Computed values

Calculations on Cd$_{3}$Pb$_{4}$S$_{3}$Se$_{4}$ [#160] with SevenNet-0 (machine-learned potential) yield a V/N of 25.8 Å^3/atom.